First-principles data

Compound & Case & Theory & Remark & Result \\
\hline
amorphous ternary oxide containing indium and gallium in a mole ratio of 1 to 2 & O atom (bonded to 1 In and 2 Ga; 3.16 Å from the defect) (the lower in coupling of 2 such) at interstitial H (charge +1; as a hydroxyl; nearest metals Ga at 2.5 Å, In at 2.9 Å, In at 2.9 Å, Ga at 3.0 Å and Ga at 3.2 Å) & HSE06 on r²SCAN geometries & such values missed their lab check; a learned potential made the glass; the structure isn't a minimum in HSE06; the sign means little, as η is near 1 & C_Q (e²qQ/h) of ¹⁷O 4.66 MHz \\
glassy In$_{2}$O$_{3}$ & O atom (neighbours In at 2.13 Å (which has 5 O), In at 2.16 Å (5 O), In at 2.18 Å (6 O), In at 2.28 Å (5 O); 2.53 Å from the defect) at an O vacancy holding one H (charge +1; as H on metal; the missing O was bonded to 4 In; nearest metals In at 2.0 Å, In at 2.1 Å, In at 2.2 Å, In at 2.9 Å and In at 3.5 Å) & HSE06 on r²SCAN geometries & such values missed their lab check; a learned potential made the glass; the sign means little, as η is near 1 & C_Q (e²qQ/h) of ¹⁷O -2.31 MHz; asymmetry η$_{Q}$ of the quadrupole coupling tensor 0.87 \\
amorphous In-Ga-Zn-O (In:Ga:Zn = 1:4:1) & O atom (bonded to 1 In and 2 Ga; 2.87 Å from the defect) at an O vacancy (charge +2; the missing O was bonded to 3 Ga; nearest metals Ga at 2.4 Å, Ga at 2.8 Å, Ga at 2.9 Å, Ga at 3.2 Å and Ga at 3.3 Å) & r2SCAN meta-GGA & such values missed their lab check; a learned potential made the glass; includes a lasting rearrangement of the glass & C_Q (e²qQ/h) of ¹⁷O 5.09 MHz; asymmetry η$_{Q}$ of the quadrupole coupling tensor 0.68 \\
amorphous ternary oxide containing indium and gallium in a mole ratio of 1 to 5 & O atom (bonded to 1 In and 2 Ga; 2.78 Å from the defect) at an O vacancy holding one H (charge -1; as H on metal; the missing O was bonded to 1 In and 2 Ga; nearest metals Ga at 1.7 Å, In at 1.8 Å, Ga at 2.2 Å, Ga at 3.2 Å and Ga at 3.3 Å) & HSE06 on r²SCAN geometries & such values missed their lab check; a learned potential made the glass; metals trap two of the electrons, and in HSE06 such forms are almost never as stable as charge +1 & C_Q (e²qQ/h) of ¹⁷O 6.30 MHz \\
amorphous ternary oxide containing indium and gallium in a mole ratio of 2 to 1 & O atom (bonded to 2 In and 1 Ga at 1.84 to 2.15 Å), defect-free, quenched sample 6 & HSE06 on r²SCAN geometries & such values missed their lab check; a learned potential made the glass & C_Q (e²qQ/h) of ¹⁷O 5.36 MHz \\
amorphous In-Ga-Zn-O (In:Ga:Zn = 2:1:2) & O atom (bonded to 1 In, 1 Ga and 2 Zn at 1.95 to 2.18 Å), defect-free, quenched sample 7 & HSE06 on r²SCAN geometries & such values missed their lab check; a learned potential made the glass & C_Q (e²qQ/h) of ¹⁷O 2.54 MHz \\
amorphous ternary oxide containing indium and gallium in a mole ratio of 1 to 1 & O atom (bonded to 1 In and 2 Ga; to 2 In and 2 Ga without the defect; 2.97 Å from the defect) at an O vacancy (charge +2; the missing O was bonded to 1 In and 3 Ga; nearest metals Ga at 2.2 Å, Ga at 2.3 Å, Ga at 2.3 Å, In at 2.7 Å and Ga at 3.0 Å) & r2SCAN meta-GGA & such values missed their lab check; a learned potential made the glass & C_Q (e²qQ/h) of ¹⁷O 4.71 MHz; asymmetry η$_{Q}$ of the quadrupole coupling tensor 0.32 \\
glassy Ga$_{2}$O$_{3}$ & O atom (neighbours Ga at 1.89 Å (which has 4 O), Ga at 1.92 Å (4 O), Ga at 1.93 Å (5 O); 2.17 Å from the defect) at an O vacancy holding one H (charge +1; as H on metal; the missing O was bonded to 3 Ga; nearest metals Ga at 1.9 Å, Ga at 2.0 Å, Ga at 2.4 Å, Ga at 2.8 Å and Ga at 3.6 Å) & HSE06 on r²SCAN geometries & such values missed their lab check; a learned potential made the glass & C_Q (e²qQ/h) of ¹⁷O 6.66 MHz; asymmetry η$_{Q}$ of the quadrupole coupling tensor 0.14 \\
amorphous In-Ga-Zn-O (In:Ga:Zn = 2:1:3) & O atom (bonded to 1 In, 1 Ga and 1 Zn at 1.81 to 2.09 Å), defect-free, quenched sample 5 & r2SCAN meta-GGA & such values missed their lab check; a learned potential made the glass & C_Q (e²qQ/h) of ¹⁷O 4.25 MHz; asymmetry η$_{Q}$ of the quadrupole coupling tensor 0.73 \\
amorphous In-Ga-Zn-O (In:Ga:Zn = 5:1:3) & O atom (bonded to 2 In and 2 Zn; 3.69 Å from the defect) at interstitial H (charge -1; as a hydroxyl; nearest metals Ga at 2.3 Å, Zn at 2.4 Å, In at 2.7 Å, Zn at 2.8 Å and In at 2.9 Å) & HSE06 on r²SCAN geometries & such values missed their lab check; a learned potential made the glass; it may ionize in a larger cell; metals trap two of the electrons, and in HSE06 such forms are almost never as stable as charge +1; includes a lasting rearrangement of the glass & C_Q (e²qQ/h) of ¹⁷O 2.46 MHz \\
amorphous In-Ga-Zn-O (In:Ga:Zn = 1:2:1) & O atom (bonded to 1 In and 2 Ga; 2.61 Å from the defect) at an O vacancy with one H 3.9 Å away (charge -1; as H on metal; the missing O was bonded to 1 In, 2 Ga and 1 Zn; the metals nearest to the vacant site are Ga at 1.8 Å, In at 2.0 Å, In at 2.2 Å, Zn at 2.5 Å and In at 3.2 Å) & r2SCAN meta-GGA & such values missed their lab check; a learned potential made the glass; the structure isn't a minimum in HSE06; metals trap two of the electrons, and in HSE06 such forms are almost never as stable as charge +1 & C_Q (e²qQ/h) of ¹⁷O 6.27 MHz; asymmetry η$_{Q}$ of the quadrupole coupling tensor 0.13 \\
amorphous In-Ga-Zn-O (In:Ga:Zn = 2:3:1) & O atom (bonded to 2 In, 1 Ga and 1 Zn at 1.89 to 2.27 Å), defect-free, quenched sample 6 & HSE06 on r²SCAN geometries & such values missed their lab check; a learned potential made the glass & C_Q (e²qQ/h) of ¹⁷O -3.25 MHz \\
amorphous In-Ga-Zn-O (In:Ga:Zn = 2:1:1) & O atom (bonded to 1 In, 1 Ga and 1 Zn; 2.55 Å from the defect) at an O vacancy holding one H (charge -1; as H on metal; the missing O was bonded to 1 In and 2 Ga; nearest metals Ga at 1.9 Å, Ga at 2.0 Å, In at 2.3 Å, In at 3.0 Å and Zn at 3.5 Å) & LAK on r²SCAN geometries & such values missed their lab check; a learned potential made the glass; it may ionize in a larger cell; metals trap two of the electrons, and in HSE06 such forms are almost never as stable as charge +1 & C_Q (e²qQ/h) of ¹⁷O 4.14 MHz \\
amorphous In-Ga-Zn-O (In:Ga:Zn = 3:1:1) & O atom (bonded to 1 In, 1 Ga and 2 Zn at 1.87 to 2.12 Å), defect-free, quenched sample 5 & r2SCAN meta-GGA & such values missed their lab check; a learned potential made the glass & C_Q (e²qQ/h) of ¹⁷O -2.07 MHz; asymmetry η$_{Q}$ of the quadrupole coupling tensor 0.28 \\
amorphous In-Ga-Zn-O (In:Ga:Zn = 1:1:2) & O atom (bonded to 1 In and 2 Zn; 1.73 Å from the defect) at interstitial H (charge +1; as a hydroxyl; nearest metals Zn at 2.5 Å, Zn at 2.5 Å, In at 2.7 Å, In at 2.7 Å and In at 2.7 Å) & r2SCAN meta-GGA & such values missed their lab check; a learned potential made the glass; includes a lasting rearrangement of the glass & C_Q (e²qQ/h) of ¹⁷O 3.74 MHz; asymmetry η$_{Q}$ of the quadrupole coupling tensor 0.15 \\
amorphous In-Ga-Zn-O (In:Ga:Zn = 10:1:1) & O atom (bonded to 3 In and 1 Zn; 2.53 Å from the defect) at interstitial H (charge -1; as H on metal; nearest metals In at 1.9 Å, In at 2.0 Å, Zn at 2.5 Å, In at 3.0 Å and In at 3.6 Å) & LAK on r²SCAN geometries & such values missed their lab check; a learned potential made the glass; usually not the lowest form at this charge; the sign means little, as η is near 1 & C_Q (e²qQ/h) of ¹⁷O -2.20 MHz \\
amorphous ternary oxide containing indium and zinc in a mole ratio of 5 to 1 & O atom (bonded to 3 In and 1 Zn; 3.93 Å from the defect) at interstitial H (charge -1; as a hydroxyl; nearest metals Zn at 2.5 Å, In at 2.6 Å, In at 2.6 Å, In at 2.7 Å and In at 3.1 Å) & LAK on r²SCAN geometries & such values missed their lab check; a learned potential made the glass; it may ionize in a larger cell; metals trap two of the electrons, and in HSE06 such forms are almost never as stable as charge +1; includes a lasting rearrangement of the glass & C_Q (e²qQ/h) of ¹⁷O -1.81 MHz \\
amorphous ternary oxide containing gallium and zinc in a mole ratio of 5 to 1 & O atom (bonded to 3 Ga; 2.81 Å from the defect) at an O vacancy (charge +2; the missing O was bonded to 3 Ga; nearest metals Ga at 1.9 Å, Ga at 2.2 Å, Ga at 2.3 Å, Ga at 3.0 Å and Ga at 3.5 Å) & r2SCAN meta-GGA & such values missed their lab check; a learned potential made the glass & C_Q (e²qQ/h) of ¹⁷O 4.48 MHz; asymmetry η$_{Q}$ of the quadrupole coupling tensor 0.60 \\
amorphous Ga-Zn oxide (Ga:Zn = 1:1) & O atom (bonded to 1 Ga and 3 Zn at 1.91 to 2.29 Å), defect-free, quenched sample 3 & HSE06 on r²SCAN geometries & such values missed their lab check; a learned potential made the glass & C_Q (e²qQ/h) of ¹⁷O 3.94 MHz \\
amorphous ternary oxide containing gallium and zinc in a mole ratio of 2 to 1 & O atom (bonded to 3 Ga; 3.83 Å from the defect) at interstitial H (charge -1; as H on metal; nearest metals Zn at 1.6 Å, Zn at 1.7 Å, Zn at 2.8 Å, Ga at 3.0 Å and Zn at 3.1 Å) & LAK on r²SCAN geometries & such values missed their lab check; a learned potential made the glass; usually not the lowest form at this charge & C_Q (e²qQ/h) of ¹⁷O 5.27 MHz \\
amorphous ternary oxide containing indium and zinc in a mole ratio of 1 to 2 & O atom (bonded to 2 In and 2 Zn; 1.74 Å from the defect) at interstitial H (charge +1; as a hydroxyl; nearest metals Zn at 2.3 Å, Zn at 2.4 Å, In at 2.5 Å, Zn at 2.5 Å and Zn at 2.6 Å) & HSE06 on r²SCAN geometries & such values missed their lab check; a learned potential made the glass & C_Q (e²qQ/h) of ¹⁷O 2.27 MHz \\
amorphous In-Ga-Zn-O (In:Ga:Zn = 5:1:6) & O atom (bonded to 2 In and 2 Zn; 3.95 Å from the defect) at interstitial H (charge -1; as H on metal; nearest metals In at 1.8 Å, In at 1.9 Å, In at 2.8 Å, Ga at 3.1 Å and In at 3.5 Å) & HSE06 on r²SCAN geometries & such values missed their lab check; a learned potential made the glass; usually not the lowest form at this charge; includes a lasting rearrangement of the glass; the sign means little, as η is near 1 & C_Q (e²qQ/h) of ¹⁷O 2.69 MHz \\
amorphous ternary oxide containing indium and zinc in a mole ratio of 1 to 3 & O atom (bonded to 2 In and 2 Zn; 3.53 Å from the defect) at interstitial H (charge +1; as a hydroxyl; nearest metals Zn at 2.3 Å, In at 2.5 Å, In at 2.5 Å, In at 2.7 Å and In at 2.8 Å) & HSE06 on r²SCAN geometries & such values missed their lab check; a learned potential made the glass & C_Q (e²qQ/h) of ¹⁷O -2.89 MHz \\
a-InGaZnO$_{4}$ cooled at a rate of 270 × 10¹² K/s & O atom (bonded to 1 Ga and 2 Zn; 3.28 Å from the defect) at an O vacancy with one H 3.5 Å away (charge -1; as H on metal; the missing O was bonded to 1 In and 3 Zn; the metals nearest to the vacant site are In at 1.6 Å, In at 1.8 Å, Zn at 2.0 Å, Zn at 3.6 Å and In at 3.9 Å) & r2SCAN meta-GGA & such values missed their lab check; a learned potential made the glass; metals trap two of the electrons, and in HSE06 such forms are almost never as stable as charge +1; includes a lasting rearrangement of the glass & C_Q (e²qQ/h) of ¹⁷O 4.35 MHz; asymmetry η$_{Q}$ of the quadrupole coupling tensor 0.23 \\
amorphous In-Ga-Zn oxide (In:Ga:Zn = 1:3:6) & O atom (bonded to 1 In and 3 Zn; 2.87 Å from the defect) at an O vacancy (charge +2; the missing O was bonded to 2 Ga and 1 Zn; nearest metals Ga at 2.0 Å, Zn at 2.5 Å, Zn at 3.1 Å, Ga at 3.2 Å and Zn at 3.4 Å) & LAK on r²SCAN geometries & such values missed their lab check; a learned potential made the glass; includes a lasting rearrangement of the glass & C_Q (e²qQ/h) of ¹⁷O -1.74 MHz \\
amorphous ternary oxide containing gallium and zinc in a mole ratio of 1 to 2 & O atom (bonded to 4 Zn; 3.18 Å from the defect) at an O vacancy holding one H (charge +1; as H on metal; the missing O was bonded to 1 Ga and 2 Zn; nearest metals Ga at 1.8 Å, Zn at 1.9 Å, Zn at 2.6 Å, Zn at 3.4 Å and Ga at 3.4 Å) & r2SCAN meta-GGA & such values missed their lab check; a learned potential made the glass & C_Q (e²qQ/h) of ¹⁷O 2.31 MHz; asymmetry η$_{Q}$ of the quadrupole coupling tensor 0.58 \\
amorphous In-Ga-Zn oxide (In:Ga:Zn = 1:1:4) & O atom (bonded to 1 Ga and 2 Zn; to 1 Ga and 3 Zn without the defect; 3.72 Å from the defect) at an O vacancy (charge 0; the missing O was bonded to 4 Zn; nearest metals Zn at 1.6 Å, Zn at 1.9 Å, Zn at 1.9 Å, Zn at 3.0 Å and In at 3.6 Å) & r2SCAN meta-GGA & such values missed their lab check; a learned potential made the glass & C_Q (e²qQ/h) of ¹⁷O 3.61 MHz; asymmetry η$_{Q}$ of the quadrupole coupling tensor 0.57 \\
amorphous In-Ga-Zn-O (In:Ga:Zn = 3:2:1) & O atom (bonded to 2 Ga and 1 Zn; 2.54 Å from the defect) at interstitial H (charge -1; as H on metal; nearest metals Ga at 1.7 Å, Ga at 1.9 Å, Ga at 2.8 Å, Ga at 2.9 Å and In at 3.3 Å) & HSE06 on r²SCAN geometries & such values missed their lab check; a learned potential made the glass; usually not the lowest form at this charge & C_Q (e²qQ/h) of ¹⁷O 6.46 MHz \\
amorphous In-Ga-Zn-O (In:Ga:Zn = 3:1:2) & O atom (bonded to 2 In and 2 Zn; to 3 In and 1 Zn without the defect; 2.58 Å from the defect) at an O vacancy holding two H (charge 0; as two H on metals; the missing O was bonded to 4 In; nearest metals In at 2.1 Å, In at 2.2 Å, In at 2.5 Å, In at 2.5 Å and Ga at 3.6 Å) & LAK on r²SCAN geometries & such values missed their lab check; a learned potential made the glass & C_Q (e²qQ/h) of ¹⁷O -3.02 MHz \\
amorphous In-Ga-Zn-O (In:Ga:Zn = 4:1:1) & O atom (bonded to 4 In; 3.13 Å from the defect) at an O vacancy holding one H (charge +1; as H on metal; the missing O was bonded to 4 In; nearest metals In at 2.1 Å, In at 2.2 Å, In at 2.3 Å, In at 2.8 Å and In at 3.8 Å) & LAK on r²SCAN geometries & such values missed their lab check; a learned potential made the glass; the sign means little, as η is near 1 & C_Q (e²qQ/h) of ¹⁷O 2.50 MHz \\
amorphous In-Zn oxide (In:Zn = 2:1) & O atom (bonded to 4 In; 2.95 Å from the defect) at an O vacancy with one H 2.5 Å away (charge -1; as H on metal; the missing O was bonded to 4 In; the metals nearest to the vacant site are In at 1.6 Å, In at 1.9 Å, In at 2.4 Å, In at 2.6 Å and Zn at 3.6 Å) & LAK on r²SCAN geometries & such values missed their lab check; a learned potential made the glass; it may ionize in a larger cell; metals trap two of the electrons, and in HSE06 such forms are almost never as stable as charge +1 & C_Q (e²qQ/h) of ¹⁷O -2.39 MHz \\
amorphous ternary oxide containing indium and zinc in a mole ratio of 1 to 1 & O atom (bonded to 3 In and 1 Zn at 1.89 to 2.23 Å), defect-free, quenched sample 5 & r2SCAN meta-GGA & such values missed their lab check; a learned potential made the glass & C_Q (e²qQ/h) of ¹⁷O -2.27 MHz; asymmetry η$_{Q}$ of the quadrupole coupling tensor 0.46 \\